DFT results

Bi-doped polar orthorhombic Hf₀.₅Zr₀.₅O₂ (Pca2₁) with Bi on 12.5% of cation sites and charge-compensating vacancies on 3.12% of O sites, stress-free, one Hf₁₄Zr₁₄Bi₄O₆₂ SQS, monodomain, 1 = long axis, 3 = polarization direction with fluorite as the nonpolar reference; r2SCAN (remark: not checked against measurements); stiffness coefficient C11: 267 GPa; stiffness coefficient C22: 325 GPa; stiffness coefficient C33: 325 GPa; stiffness coefficient C23: 113 GPa; stiffness coefficient C13: 83 GPa; stiffness coefficient C12: 112 GPa
wurtzite GaN with Y on 8.33% of the cation sites, (0001) film at +2% biaxial strain, one quasi-random Ga44Y4N48 cell, single domain; PBEsol (remark: not checked against measurements); stiffness coefficient C11: 278 GPa; stiffness coefficient C12: 104 GPa; stiffness coefficient C13: 94 GPa; stiffness coefficient C33: 284 GPa; stiffness coefficient C44: 86 GPa
Al–Ge co-doped polar o-phase Hf₀.₅Zr₀.₅O₂ (Pca2_1) with Al on 6.25% and Ge on 3.12% of cation sites, compensated by vacancies on 1.56% of O sites, stress-free, one Zr₁₅Hf₁₄Al₂GeO₆₃ SQS, monodomain, 1 = long axis, 3 = polarization direction with fluorite as the nonpolar reference; PBEsol (remark: not checked against measurements); stiffness coefficient C11: 298 GPa; stiffness coefficient C22: 375 GPa; stiffness coefficient C33: 383 GPa; stiffness coefficient C23: 133 GPa; stiffness coefficient C13: 95 GPa; stiffness coefficient C12: 124 GPa
Y- and Ta-codoped o-ZrO₂ (Pca2₁), Y at 12.5% and Ta at 12.5% of the cation sublattice, stress-free, one Zr₂₄Y₄Ta₄O₆₄ SQS, monodomain, 1 = long axis, 3 = polarization direction with fluorite as the nonpolar reference; r²SCAN+rVV10 (remark: not checked against measurements); stiffness coefficient C11: 339 GPa; stiffness coefficient C22: 372 GPa; stiffness coefficient C33: 353 GPa; stiffness coefficient C23: 121 GPa; stiffness coefficient C13: 99 GPa; stiffness coefficient C12: 133 GPa
wz-GaN:Mg,Si with 16.7% Mg and 16.7% Si as percentages of all cation sites, (0001) monodomain film, in-plane biaxial strain 0%, a single quasi-random Ga₃₂Mg₈Si₈N₄₈ configuration; r²SCAN+rVV10 (remark: not checked against measurements); stiffness coefficient C11: 344 GPa; stiffness coefficient C12: 130 GPa; stiffness coefficient C13: 99 GPa; stiffness coefficient C33: 360 GPa; stiffness coefficient C44: 95 GPa
wz-AlN:Li,Ta with 4.17% Li and 4.17% Ta as percentages of all cation sites, cell and ions relaxed to zero stress, one Al₄₄Li₂Ta₂N₄₈ SQS cell, single ferroelectric domain; LDA (remark: not checked against measurements); stiffness coefficient C11: 362 GPa; stiffness coefficient C12: 140 GPa; stiffness coefficient C13: 115 GPa; stiffness coefficient C33: 312 GPa; stiffness coefficient C44: 107 GPa
wurtzite Al0.67Sc0.33N with Y on 16.7% of the cation sites, (0001) film at -3% biaxial strain, one quasi-random Al24Sc16Y8N48 cell, single domain; r²SCAN+rVV10 (remark: not checked against measurements); stiffness coefficient C11: 262 GPa; stiffness coefficient C12: 156 GPa; stiffness coefficient C13: 134 GPa; stiffness coefficient C33: 217 GPa; stiffness coefficient C44: 69 GPa
Y- and Ta-codoped o-HfO₂ (Pca2₁), Y at 6.25% and Ta at 6.25% of the cation sublattice, (001) film, +2% biaxial strain, Hf₂₈Y₂Ta₂O₆₄ SQS cell, single domain, axis 1 = long axis, axis 3 ∥ P (fluorite reference); PBEsol (remark: not checked against measurements); stiffness coefficient C11: 245 GPa; stiffness coefficient C22: 359 GPa; stiffness coefficient C33: 344 GPa; stiffness coefficient C23: 107 GPa; stiffness coefficient C13: 70 GPa; stiffness coefficient C12: 76 GPa
titanium-doped HfO₂ in the polar Pca2_1 phase, Ti on 6.25% of cation sites, (111) film, +2% biaxial strain, Hf₃₀Ti₂O₆₄ SQS cell, single domain, axis 1 = long axis, axis 3 ∥ P (fluorite reference); PBEsol (remark: not checked against measurements); stiffness coefficient C11: 245 GPa; stiffness coefficient C22: 359 GPa; stiffness coefficient C33: 362 GPa; stiffness coefficient C23: 104 GPa; stiffness coefficient C13: 57 GPa; stiffness coefficient C12: 80 GPa
Y–Gd co-doped polar o-phase HfO₂ (Pca2_1) with Y on 6.25% and Gd on 6.25% of cation sites, compensated by vacancies on 3.12% of O sites, stress-free, one Hf₂₈Y₂Gd₂O₆₂ SQS, monodomain, 1 = long axis, 3 = polarization direction with fluorite as the nonpolar reference; r2SCAN (remark: not checked against measurements); stiffness coefficient C11: 338 GPa; stiffness coefficient C22: 378 GPa; stiffness coefficient C33: 384 GPa; stiffness coefficient C23: 131 GPa; stiffness coefficient C13: 110 GPa; stiffness coefficient C12: 141 GPa
wurtzite AlN doped with Zn on 18.8% of cation sites and charge-compensated by vacancies on 6.25% of the N sites, cell and ions relaxed to zero stress, one Al₃₉Zn₉N₄₅ SQS cell, single ferroelectric domain; PBEsol (remark: not checked against measurements); stiffness coefficient C11: 298 GPa; stiffness coefficient C12: 117 GPa; stiffness coefficient C13: 97 GPa; stiffness coefficient C33: 283 GPa; stiffness coefficient C44: 85 GPa
Lu-doped wurtzite GaN with Lu on 8.33% of cation sites, (0001) monodomain film, in-plane biaxial strain -2%, a single quasi-random Ga₄₄Lu₄N₄₈ configuration; r2SCAN (remark: not checked against measurements); stiffness coefficient C11: 356 GPa; stiffness coefficient C12: 158 GPa; stiffness coefficient C13: 115 GPa; stiffness coefficient C33: 381 GPa; stiffness coefficient C44: 83 GPa
wz-AlN:Zn,Mo with 12.5% Zn and 4.17% Mo as percentages of all cation sites, cell and ions relaxed to zero stress, one Al₄₀Zn₆Mo₂N₄₈ SQS cell, single ferroelectric domain; LDA (remark: not checked against measurements; the gap is narrow, which makes responses unsure); stiffness coefficient C11: 355 GPa; stiffness coefficient C12: 142 GPa; stiffness coefficient C13: 115 GPa; stiffness coefficient C33: 312 GPa; stiffness coefficient C44: 98 GPa
Al- and Nb-codoped o-ZrO₂ (Pca2₁), Al at 12.5% and Nb at 12.5% of the cation sublattice, stress-free, one Zr₂₄Al₄Nb₄O₆₄ SQS, monodomain, 1 = long axis, 3 = polarization direction with fluorite as the nonpolar reference; r2SCAN (remark: not checked against measurements); stiffness coefficient C11: 189 GPa; stiffness coefficient C22: 343 GPa; stiffness coefficient C33: 340 GPa; stiffness coefficient C23: 117 GPa; stiffness coefficient C13: 40 GPa; stiffness coefficient C12: 76 GPa
Sc-doped wurtzite GaN with Sc on 20.8% of cation sites, cell and ions relaxed to zero stress, one Ga₃₈Sc₁₀N₄₈ SQS cell, single ferroelectric domain; r2SCAN (remark: not checked against measurements); stiffness coefficient C11: 308 GPa; stiffness coefficient C12: 136 GPa; stiffness coefficient C13: 114 GPa; stiffness coefficient C33: 292 GPa; stiffness coefficient C44: 82 GPa
titanium-doped ZrO₂ in the polar Pca2_1 phase, Ti on 6.25% of cation sites, (001) film, +1% biaxial strain, Zr₃₀Ti₂O₆₄ SQS cell, single domain, axis 1 = long axis, axis 3 ∥ P (fluorite reference); LDA (remark: not checked against measurements); stiffness coefficient C11: 304 GPa; stiffness coefficient C22: 365 GPa; stiffness coefficient C33: 344 GPa; stiffness coefficient C23: 108 GPa; stiffness coefficient C13: 83 GPa; stiffness coefficient C12: 104 GPa
B-doped wurtzite AlN with B on 8.33% of cation sites, (0001) monodomain film, in-plane biaxial strain -3%, a single quasi-random Al₄₄B₄N₄₈ configuration; PBEsol (remark: not checked against measurements); stiffness coefficient C11: 455 GPa; stiffness coefficient C12: 187 GPa; stiffness coefficient C13: 116 GPa; stiffness coefficient C33: 448 GPa; stiffness coefficient C44: 104 GPa
Gd-doped wurtzite GaN with Gd on 16.7% of cation sites, (0001) monodomain film, in-plane biaxial strain +3%, a single quasi-random Ga₄₀Gd₈N₄₈ configuration; r²SCAN+rVV10 (remark: not checked against measurements); stiffness coefficient C11: 249 GPa; stiffness coefficient C12: 100 GPa; stiffness coefficient C13: 97 GPa; stiffness coefficient C33: 255 GPa; stiffness coefficient C44: 83 GPa
polar orthorhombic (Pca21) HfO2 with Si on 3.12% of the cation sites and uncompensated vacancies on 1.56% of the O sites, stress-free, one quasi-random Hf31SiO63 cell, single domain, axis 1 the long one and 3 along the polarization as counted from fluorite; LDA (remark: not checked against measurements); stiffness coefficient C11: 408 GPa; stiffness coefficient C22: 410 GPa; stiffness coefficient C33: 389 GPa; stiffness coefficient C23: 143 GPa; stiffness coefficient C13: 131 GPa; stiffness coefficient C12: 168 GPa
Y-doped polar orthorhombic ZrO₂ (Pca2₁) with Y on 12.5% of cation sites and charge-compensating vacancies on 3.12% of O sites, stress-free, one Zr₂₈Y₄O₆₂ SQS, monodomain, 1 = long axis, 3 = polarization direction with fluorite as the nonpolar reference; LDA (remark: not checked against measurements; a more distorted form of the stress-free polar phase is lower); stiffness coefficient C11: 333 GPa; stiffness coefficient C22: 376 GPa; stiffness coefficient C33: 386 GPa; stiffness coefficient C23: 142 GPa; stiffness coefficient C13: 132 GPa; stiffness coefficient C12: 157 GPa
wz-ZnO:Li,In with 25% Li and 25% In as percentages of all cation sites, cell and ions relaxed to zero stress, one Zn₂₄Li₁₂In₁₂O₄₈ SQS cell, single ferroelectric domain; LDA (remark: not checked against measurements; the gap is narrow, which makes responses unsure); stiffness coefficient C11: 149 GPa; stiffness coefficient C12: 91 GPa; stiffness coefficient C13: 82 GPa; stiffness coefficient C33: 109 GPa; stiffness coefficient C44: 35 GPa
Y-doped wurtzite Al₀.₈₃Sc₀.₁₇N with Y on 2.08% of cation sites, cell and ions relaxed to zero stress, one Al₃₉Sc₈YN₄₈ SQS cell, single ferroelectric domain; PBEsol (remark: not checked against measurements); stiffness coefficient C11: 320 GPa; stiffness coefficient C12: 141 GPa; stiffness coefficient C13: 124 GPa; stiffness coefficient C33: 255 GPa; stiffness coefficient C44: 96 GPa
wurtzite AlN with Ga on 12.5% of the cation sites and Y on 12.5% of the cation sites, stress-free, one quasi-random Al36Ga6Y6N48 cell, single domain; r²SCAN+rVV10 (remark: not checked against measurements); stiffness coefficient C11: 327 GPa; stiffness coefficient C12: 138 GPa; stiffness coefficient C13: 119 GPa; stiffness coefficient C33: 306 GPa; stiffness coefficient C44: 95 GPa
In-doped wurtzite Ga₀.₇₅Sc₀.₂₅N with In on 8.33% of cation sites, cell and ions relaxed to zero stress, one Ga₃₂Sc₁₂In₄N₄₈ SQS cell, single ferroelectric domain; r²SCAN+rVV10 (remark: not checked against measurements); stiffness coefficient C11: 289 GPa; stiffness coefficient C12: 139 GPa; stiffness coefficient C13: 119 GPa; stiffness coefficient C33: 258 GPa; stiffness coefficient C44: 76 GPa